DFT results

At the TASK on r²SCAN geometries level, rutile GeO2:H (P42/mnm) with H_O on 1.04% of O sites, 7.5×10²⁰ cm⁻³ (neutral dopants in a periodic supercell, undoped r2SCAN lattice parameters, without SOC) (remark: the same calculation in HSE06 missed its lab check) shows a cc component of the optical mass tensor for undoped host bands rigidly filled to the same electron density of 0.375 mₑ and an in-plane (⊥ c) electron optical mass for the rigid-band host at equal carrier concentration of 0.460 mₑ. At the r²SCAN level, a P_i center in RhSi [Pnma] (lowest-energy site, P kicks out Si and occupies its site, P coordinated by 6 Rh and 2 Si, host Si displaced off-lattice, P referenced to PH3 with H2 as by-product) (remark: not checked against measurements; the lowest interstitial has a host atom off its site, which may take a high barrier to reach; in the undisturbed crystal it would dissolve less, bind to vacancies more strongly and perhaps move faster) shows an E_sol (no ZPE) of 2.52 eV and a solution energy E_sol including zero-point energy of 2.34 eV. At the r²SCAN+rVV10 level, the reaction O-SiH(OH)2* + H2O → O-Si(OH)3* + H2 (co-reactant's ligand exchange; following O-H* + SiH(NMe2)3 → O-SiH(NMe2)2* + HNMe2 and then O-SiH(NMe2)2* + H2O → O-SiH(NMe2)(OH)* + HNMe2 and then O-SiH(NMe2)(OH)* + H2O → O-SiH(OH)2* + HNMe2; the grafted Si is bonded to one O of the surface) on α-cristobalite SiO2(101) with a single-silanol density of 4.9 nm⁻² (1.63 nm² supercell) (remark: not checked against measurements) shows an adsorption energy prior to reaction (negative values indicate binding) of -0.77 eV, a ΔE_rxn (separated reactants → separated products) of -0.91 eV, a ΔE from infinitely separated reactants to infinitely separated products for the best of the sites tested of -1.07 eV, a reaction energy ΔEr before product desorption, referenced to the separated reactants of -1.01 eV and an E_des of the gas-phase product of 0.10 eV. At the LAK with a full core hole on r²SCAN geometries level, an O atom (neighbours Ga at 1.87 Å (which has 4 O), In at 2.08 Å (5 O), Zn at 2.08 Å (5 O), In at 2.20 Å (6 O)) in amorphous indium gallium zinc oxide with an atomic ratio of In:Ga:Zn = 3:2:1 (defect-free, melt-quenched sample 8, broadened by 1 eV, energy scale aligned to the experimental peak of ZnO) (remark: such values missed their lab check; a learned potential made the glass) shows an oxygen K-edge photoabsorption onset (defined by σ reaching 0.25 Mb) of 532.59 eV, a normalized first moment of the O K-edge XAS spectrum over 528–548 eV of 538.58 eV, an E_peak (O K-edge XAS, peak 1 of 2) of 535.9 eV and an O K-edge photoabsorption peak location (no. 2 of 2) of 543.2 eV. At the r²SCAN+rVV10//rev-vdW-DF2 level, CH3CHOH adsorbed on Rh(111) precovered with 9.9 F per nm² (1.01 nm² cell) (remark: the same calculation in rev-vdW-DF2 missed its lab check on clean surfaces; includes a transfer of charge that depends on the cell, and is probably overstated; the slab's lower magnetic state isn't used) shows an E_f [CH4(g)/H2O(g)/H2(g) reference] of 0.22 eV. According to HISS, an In_Al center in α-Al2O3 (M_tot = 1 μ_B at q = -1, M_tot = 0 μ_B at q = -2) (remark: one charge is never the lowest (negative U); such values missed their lab check) has a reorganisation energy λ for q = -1, starting at the q = -2 equilibrium geometry of 1.58 eV, a SHR in charge state -1, from the geometry of charge state -2 of 33, an effective vibrational energy ħΩ of the charge -1 state along the -1/-2 configuration coordinate of 41 meV, a reorganisation energy λ for q = -2, starting at the q = -1 equilibrium geometry of 1.50 eV, a SHR in charge state -2, from the geometry of charge state -1 of 32 and an effective vibrational energy ħΩ of the charge -2 state along the -1/-2 configuration coordinate of 39 meV. At the PBEsol on r²SCAN geometries level, vacancy-assisted Mg migration in Ti2AlC [P63/mmc] (occupying the Al lattice site, associated with a missing Al atom) (remark: not checked against measurements; activation energies built on it missed their lab check) shows an activation energy for migration within the (001) plane of 0.84 eV and a highest saddle-point energy for solute jumps, relative to the most stable solute–vacancy pair of 0.75 eV. At the PBEsol + harmonic transition-state theory on rescaled r²SCAN geometries and vibrations level, diffusion of interstitial N in TiC [Fm-3m] (at the energy minimum N displaces one C atom and sits on its lattice site) (remark: not checked against measurements; the lowest interstitial has a host atom off its site, which may take a high barrier to reach; in the undisturbed crystal it would dissolve less, bind to vacancies much more strongly and perhaps move faster; most of the impurity would be trapped at vacancies, so a measured diffusivity would be lower) shows a log₁₀ D (D in m²/s) at 100 °C of -48.6, a log₁₀ D (D in m²/s) at 400 °C of -30.4, a log₁₀ D (D in m²/s) at 800 °C of -21.9, a diffusion activation energy Q (from the slope of the Arrhenius plot at 400 °C) of 3.04 eV and a common logarithm of the diffusion frequency factor D₀ in m²/s at 400 °C of -7.6. At the PBEsol ΔSCF on r²SCAN+rVV10 geometries level, an N atom (in C2H6N; bonded to 2 C, and to P of the surface) of reacted Sn(NMe2)4 (split into C6H18N3Sn (on In) and C2H6N (on P)) on bare InP(110) (coverage 0.68 per nm²) (remark: its lab check passed, but had no case like this; other products may be lower) shows a N 1s binding energy (referenced to the vacuum level of the adsorbate-free surface, calibrated to one measured line) of 403.85 eV. At the RPBE on rescaled r²SCAN geometries level, a free-standing 0.2 nm thick (010) film of Ru2Si [Pnma] (1-atomic-layer slab) (remark: this method missed its lab check on elements' work functions) shows an electron work function of 4.87 eV. According to LDA, zirconium-doped wurtzite ZnO (4.17% of the cation sites) with 4.17% compensating cation vacancies (fully relaxed, single Zn44Zr2O48 SQS, single domain) (remark: not checked against measurements) has an elastic stiffness constant C11 of 192 GPa, an elastic stiffness constant C12 of 120 GPa, an elastic stiffness constant C13 of 106 GPa, an elastic stiffness constant C33 of 181 GPa and an elastic stiffness constant C44 of 35 GPa. At the LAK with a full core hole on r²SCAN geometries level, an O atom (of a hydroxyl; neighbours Zn at 2.10 Å (which has 4 O), In at 2.24 Å (6 O), In at 2.30 Å (6 O); H at 0.984 Å; 0.98 Å from the defect) at interstitial H (charge +1; as a hydroxyl; nearest metals Zn at 2.4 Å, Zn at 2.4 Å, In at 2.5 Å, In at 2.6 Å and In at 2.7 Å) in amorphous indium gallium zinc oxide with an atomic ratio of In:Ga:Zn = 2:1:3 (smeared by 1 eV, energy axis anchored to the peak position measured for ZnO) (remark: not checked against measurements; a learned potential made the glass) shows an O K-edge absorption cross section at the 1st of 2 peaks of 1.19 Mb and an O K-edge XANES peak height (absolute cross section, 2nd of 2 peaks) of 1.09 Mb.